An O atom (bonded to 3 Ga at 1.90 to 2.12 Å) in Ga2O3 in the amorphous state (defect-free quenched configuration #7) was studied in LAK on r2SCAN geometries (remark: such values missed their lab check; a learned potential made the glass), where its ¹⁷O QCC (C_Q) equals 5.01 MHz.